* Sc5S6 (space group #12), In substituting for Sc (site 3 of 3), 1 out of 15: r²SCAN density of states within about 0.4 eV of the Fermi level 0.416 states/eV per atom
* TaNbO4 (space group #80), neutral O vacancy (site 2 of 4), simulation box of 24 atoms: GGA-PBEsol (remark: doubtful: the average over energy may be far from the value at the Fermi level itself, and can even change the other way) density of states within about 0.4 eV of the Fermi level 0.192 states/eV per atom
* Cd3Hg2Se3S2 (space group #8): r²SCAN mean electron mass 0.05 electron masses
* BaCa3Co2Na2N2 (space group #69): r²SCAN density of states within about 0.4 eV of the Fermi level 0.520 states/eV per atom, energy of mixing from Ba2CoNaN and Ca2CoNaN in the P4/mmm structure 35.35 meV/atom
* Zn6Hg2S6TeSe (space group Imm2): GGA-PBEsol volume 22 Å³ per atom
* K2CdAsH (space group #11), Ga substituting for Cd, 1 out of 8: DSH (remark: doubtful: the k-mesh, or the interpolation on it, may be too coarse) theoretical widest gap near the Fermi level 1.631 eV, net spin moment of the cell 1 μB, largest spin moment on one atom 0.045 μB
* Pt3Ag2 (space group R-3m), (10-11) surface, 7.2 Å film: HSE theoretical band gap 0.0 eV
* NaAlPH (space group P63mc), neutral Cu interstitial, 72-atom cell: LDA (remark: doubtful) net spin moment of the cell 0.000 μB, largest spin moment on one atom 0.000 μB